DFT results

NbCl5 adsorbed on bare Si(100), with buckled dimers (p(2×2)), coverage 0.85 per nm², intact
functional: r2SCAN+rVV10
remark: the gap nearly closes, so it's sensitive to the cell and method; at best metastable, as a reacted form is lower in r2SCAN+rVV10
E_def,surf: 1.18 eV
adsorbate strain energy (distortion/interaction analysis): 3.61 eV
interaction energy of the strained adsorbate and surface in the distortion/interaction analysis: -7.52 eV
nonlocal dispersion contribution to the adsorption energy: -0.53 eV
change in zero-point energy upon adsorption: 0.01 eV
highest harmonic vibrational frequency of the adsorbate: 454 1/cm

Hf(MeCp)2Me(OMe) adsorbed on amorphous SiO2 with 4.1 OH per nm², coverage 0.69 per nm², intact
functional: r2SCAN+rVV10
remark: one small patch, and a learned potential made the glass; the surface is metastable, as it has a lower form
E_def,surf: 0.45 eV
adsorbate strain energy (distortion/interaction analysis): 0.12 eV
interaction energy of the strained adsorbate and surface in the distortion/interaction analysis: -2.07 eV
nonlocal dispersion contribution to the adsorption energy: -0.79 eV

C2H2 adsorbate on a hydroxylated α-Al2O3(0001) surface with a bridging OH coverage of 15.3 per nm², coverage 0.73 per nm², intact
functional: r2SCAN+rVV10
E_def,surf: 0.02 eV
adsorbate strain energy (distortion/interaction analysis): 0.01 eV
interaction energy of the strained adsorbate and surface in the distortion/interaction analysis: -0.38 eV
nonlocal dispersion contribution to the adsorption energy: -0.12 eV
change in zero-point energy upon adsorption: 0.03 eV
highest harmonic vibrational frequency of the adsorbate: 3474 1/cm

SiF4 adsorbed on amorphous HfO2 with 6.7 OH per nm², coverage 0.84 per nm², intact
functional: r2SCAN+rVV10
remark: one small patch, and a learned potential made the glass
E_def,surf: 2.00 eV
adsorbate strain energy (distortion/interaction analysis): 3.83 eV
interaction energy of the strained adsorbate and surface in the distortion/interaction analysis: -7.47 eV
nonlocal dispersion contribution to the adsorption energy: -0.36 eV
change in zero-point energy upon adsorption: 0.03 eV
highest harmonic vibrational frequency of the adsorbate: 824 1/cm